When an isolated W adatom on Ir(110) is calculated with PBEsol, the distance to the nearest Ir atom (at its lowest site) is 2.47 Å, the height above the clean surface's outermost atom (at its lowest site) is 1.22 Å, the Bader charge (at its lowest site) is 0.85 e and the magnitude of its Hirshfeld spin moment (at its lowest site) is 0.00 μB.

When phosphorus-doped CdTe (F-43m) with a dopant concentration of 4.5×10²⁰ atoms/cm³ (3.12% of the tellurium replaced) (periodically arranged neutral impurities, cell dimensions from r2SCAN+rVV10 for the undoped crystal, no spin-orbit interaction) is calculated with r2SCAN (remark: the same calculation in HSE06 missed its lab check), the rise of the absorption edge is 0.211 eV, the optical effective mass of the holes is 0.628 m_e and the unscreened plasma energy is 0.996 eV.

We ran RPBE on r2SCAN geometries on diffusion of interstitial Li in Hf in P6₃/mmc (remark: the same calculation in r2SCAN missed its lab check) and found that its energy of the highest saddle above the substitutional guest is 2.25 eV.

We ran rev-vdW-DF2 on the reaction AlCl3* → AlCl2* + Cl* on Al-terminated θ-CuAl2(001) precovered with 2.2 dmap per nm² (1.83 nm² cell, dmap: 1-dimethylamino-2-propoxide) (remark: the layer rearranges into a higher form than its reference, and a lower one may exist) and found that its Al-Cl distance in the transition state (breaking bond) is 3.47 Å, its magnitude of the transition state's imaginary frequency (rigid slab) is 47 cm-1, its net Bader charge on the adsorbate in the transition state is -1.69 e and its zero-point correction to the forward barrier is -0.01 eV.

We ran HSE06 at r2SCAN's lattice on P on N's site next to interstitial N in wurtzite GaN in P63mc (charge -1, C1 symmetry, local vibrational mode: the 3rd highest of 3 found about its light atoms, shared by the defect's P and N, in a phonon gap) (remark: its lab check passed, but had no case like this) and found that its harmonic wavenumber is 377 cm-1.

When Co substituting for Ni at the (111) twin boundary in MnP-type NiSi (one solute atom per 1.14 nm²) is calculated with PBEsol (remark: not checked against measurements; the cut leaves faces that lie above the crystal's plain ones), the Rice-Wang change in the work of separation per solute atom (negative if embrittling) (solute at its most stable site on either fracture surface) is 0.07 eV.

When an O atom (bonded to 2 In and 2 Zn; 3.13 Å from the defect) at interstitial H (charge -1; as H on metal; nearest metals Zn at 1.7 Å, In at 1.9 Å, Zn at 2.9 Å, Zn at 3.3 Å and Zn at 3.4 Å) in In-Zn-O in the amorphous phase (In:Zn at. ratio 1:1) is calculated with HSE06 on r2SCAN geometries (remark: such values missed their lab check; a learned potential made the glass; usually not the lowest form at this charge; includes a lasting rearrangement of the glass), the quadrupole coupling C_Q of ¹⁷O is -2.62 MHz.

We ran r2SCAN on the recoil ejection of MoF6S2 from the surface of monolayer of MoS2, then modified (added F: 5.7 per nm²) (kick along the outward normal to the group MoF6S2 as a whole, which has 1 Mo-S bond to the surface and whose Mo lies 2.59 Å below the highest atom, 1.40 nm² cell at 0 K) (remark: on a coarse k-mesh that may miss the band edges) and found that its calculated band gap of the slab (before the kick) is 0.32 eV.

When Nb interstitial in a-Ru₅₀Zr₅₀ (initially placed in the largest voids and relaxed, averaged over sites) is calculated with r2SCAN (remark: not checked against measurements; a learned potential made the glass; some hops end in hardly any well), the solution energy at the easiest hop's saddle (against bulk Nb) is 1.89 eV.

When a wurtzite Al₀.₆₇Sc₀.₃₃N(0001) capacitor with short-circuited W(110) electrodes (8 cation planes thick, ordered alloy with zigzag chains of the rarer cation, bcc W strained to fit the film, abrupt single-domain model, with 1 N added for each outermost cation at its top interface, polarized toward the top interface) is calculated with PBEsol with a finer k-mesh on r2SCAN+rVV10 geometries (remark: not checked against measurements; includes any change in the interface's reconstruction), the energy change from the stoichiometric interface (relative to N2 at 0 K, uncorrected) is -1.86 eV per N added.

We ran r2SCAN+rVV10 on the band of the rock of CH2 bonded to C and N (mixed with the rock of CH3 bonded to C; the higher in wavenumber of 2 such; one mode per cell) at the reacting site before the step O-H* + O-SiH2(NEt2)* → (O)2SiH2* + HNEt2 (earlier: SiH2(NEt2)2 binds at O-H and loses NEt2 as HNEt2) on amorphous InGaZnO₄ with a surface OH density of 6.9 nm⁻² (1.2 nm² surface cell) (remark: one small patch, and a learned potential made the glass) and found that its share of the named motion in the band is 37 %.

We ran PBEsol on HSE06 geometries on a P atom occupying a Si lattice site neighboring a B atom occupying a Si lattice site (PSi–BSi) in sinoite (Si₂N₂O) (charge -1, spin 1/2, about C1 symmetry, nucleus: P with 1 O at 1.65 Å and 3 N at 1.68 to 1.74 Å, part of the defect and with the most spin) (remark: this charge is never the stable one; the isotropic part lacks core polarization; in a test radical the isotropic part was over 25% off the all-electron value) and found that its isotropic ³¹P hyperfine coupling a is 1570 MHz and its axial ³¹P hyperfine coupling b (A∥ = a + 2b) is 109 MHz.

When the aqueous cleavage of the Si-O bond of Si(OH)-O at a bridgehead of the cage Si(OSiH2O)3SiH (a cluster model of SiO2) by water (alt. to lowest path found, associative mechanism, pure H₂O, 3 additional explicit H₂O) is calculated with r2SCAN-D4/SMD//B3LYP-D4 (remark: this method missed its lab check; rough, as a constrained structure stands in for a saddle), the Gibbs energy barrier at 25 °C (largest rise from the reactants or any minimum reached first) is 81.3 kJ/mol.

When the etch step (*N)3Si(NH2) + HCl(g) → (*N)3SiCl + NH3(g) (HCl replacing NH2) on a-Si₃N₄ with 4.3 NH₂/nm² and 4.3 NH/nm² (Si site with initial Si-N bond lengths of 1.73, 1.73, 1.79 and 1.79 Å, cleavage of the 1.73 Å bond, 1.16 nm² surface cell) is calculated with rev-vdW-DF2//r2SCAN+rVV10 (remark: r2SCAN+rVV10 missed its lab check on barriers; a higher saddle may lie on the way; a proton is already shared or passed in the adsorbed state; its edge-sharing tetrahedra may be unusually reactive; one patch of a glass that a learned potential made; one site of one small amorphous model; the saddle covers only a later part of the step; the surface is metastable, as it has a lower form), the activation barrier (from the adsorbed state) is 1.13 eV.

We ran HSE06 on r2SCAN+rVV10 geometries on Si-doped, O-deficient polar orthorhombic Pca2_1 Hf₀.₅Zr₀.₅O₂ with Si on 6.25% of cation sites and uncompensated vacancies on 1.56% of O sites (zero stress, one Hf₁₅Zr₁₅Si₂O₆₃ special quasirandom structure (SQS)) (remark: not checked against measurements) and found that its calculated band gap (counting any defect levels) is 3.69 eV.

We ran r2SCAN+rVV10 on tetragonal (P42/nmc) ZrO₂ co-doped with 6.25 at.% Y and 3.12 at.% W (cation basis) (zero stress, one Zr₂₉Y₂WO₆₄ special quasirandom structure (SQS)) (remark: not checked against measurements) and found that its mean optical permittivity is 5.07.

When phosphorus vacancy in the vicinity of the interface between a pseudomorphic In₀.₅Ga₀.₅P layer and GaAs(001) (depth in In₀.₅Ga₀.₅P = 0.7 Å relative to interface 1, first-shell neighbours 3×Ga, 1×In) is calculated with HISS (remark: one site in one model; the same calculation in HSE06 missed its lab check), the transition level above valence band of GaAs (+1/0) is 0.90 eV.

We ran r2SCAN+rVV10 on the band of the C-C stretch of CH3 bonded to C (mixed with the rock of CH3 bonded to C; the 2nd highest in wavenumber of 3 such; one mode per cell) at the reacting site after the step Si-H* + Mo(NtBu)2(NMe2)2 → Si-Mo(NtBu)2(NMe2)* + HNMe2 on H-terminated Si(100)-(2×1) (one H per dimer atom) (1.2 nm² surface cell) (remark: the product may have lower forms) and found that its mean length of the stretching bonds is 1.533 Å, its Cartesian force constant between the bond's two atoms (along the bond) is 15.8 eV/Å² and its share of the named motion in the band is 48 %.

We ran PBEsol on HSE06 geometries on an O vacancy (charge 0; 4.3 Å into the amorphous Al2O3 from the interface; nearest its centre are Al at 1.5 Å, Al at 1.6 Å and Al at 1.8 Å) in a stack of Al₂O₃-covered Si(001) (remark: atoms' shifts narrowly missed their lab check; one small model of the interface) and found that its initial-state O 1s binding-energy shift caused by the defect (one atom 2.9 Å from the defect's centre) is 0.13 eV, its initial-state Al 2p binding-energy shift caused by the defect (one atom 2.9 Å from the defect's centre) is -0.05 eV, its initial-state O 1s binding-energy shift caused by the defect (one atom 3.0 Å from the defect's centre, the lower in value of 2 sorts there) is -0.16 eV, its initial-state O 1s binding-energy shift caused by the defect (one atom 3.0 Å from the defect's centre, the higher in value of 2 sorts there) is 0.09 eV, its initial-state Al 2p binding-energy shift caused by the defect (one atom 3.1 Å from the defect's centre) is 0.05 eV and its initial-state O 1s binding-energy shift caused by the defect (one atom 3.3 Å from the defect's centre, the lower in value of 2 sorts there) is -0.14 eV.

We ran rev-vdW-DF2 on the SiF₄* → SiF₃* + F* elementary reaction on Si-terminated IrSi ((011) facet, axes b < a < c) with an Si precoverage of 15.3 per nm² (supercell area of 1.57 nm²) (remark: not checked against measurements; the surface itself rearranges; the layer is metastable) and found that its reaction energy (each species adsorbed separately) is -1.27 eV.

We ran r2SCAN+rVV10 on antipolar orthorhombic (Pbca) HfO2 with Gd on 12.5% of the cation sites, Si on 6.25% of the cation sites and compensating vacancies on 3.12% of the O sites (stress-free, one quasi-random Hf26Gd4Si2O62 cell) and found that its effective coordination number of Gd is 6.8, its mean bond length of Gd is 2.315 Å, its effective coordination number of Hf is 6.4, its mean bond length of Hf is 2.118 Å, its effective coordination number of Si is 4.9 and its mean bond length of Si is 1.734 Å.

When interstitial H near the interface of SiO2 on relaxed Si0.25Ge0.75(001) (distance to interface 2 = 1.2 Å, in a-SiO₂, CN(Ge) = 1 at q = +1, CN(Si) = 1 at q = -1) is calculated with HSE06 (remark: one site in one model; a metastable level; its rebonding leaves an atom further out short of a bond; this method missed its lab check), the transition level above valence band of Si0.25Ge0.75 (+1/0) is 0.26 eV, the transition level below conduction band of Si0.25Ge0.75 (+1/0) is 0.57 eV, the transition level above valence band of amorphous SiO2 (+1/0) is 4.64 eV and the transition level below conduction band of amorphous SiO2 (+1/0) is 2.83 eV.

We ran HISS on interstitial H in amorphous In-Ga-Zn oxide (In:Ga:Zn = 2:2:1) (168-atom sample no. 4, Fermi level at the conduction band minimum, against ½H2) (remark: a learned potential made the glass; not checked against measurements) and found that its formation energy at the most stable site (charge +1) is -0.61 eV and its formation energy at the most stable site (charge -1, counting only the hydride at -1) is 0.04 eV.

When gaseous HfCl4(PMe3) (name: tetrachloro(trimethylphosphine)hafnium) is calculated with G0W0@ωB97X-D3(BJ)//ωB97X-D3(BJ) (remark: not checked against measurements), the binding energy of occupied level 7 (counted from the highest, with levels of like energy grouped) is 12.9 eV, the binding energy of occupied level 8 (counted from the highest, with levels of like energy grouped) is 13.7 eV, the binding energy of occupied level 9 (counted from the highest, with levels of like energy grouped) is 14.5 eV, the binding energy of occupied level 10 (counted from the highest, with levels of like energy grouped) is 15.0 eV, the binding energy of occupied level 11 (counted from the highest, with levels of like energy grouped) is 15.7 eV and the binding energy of occupied level 12 (counted from the highest, with levels of like energy grouped) is 16.1 eV.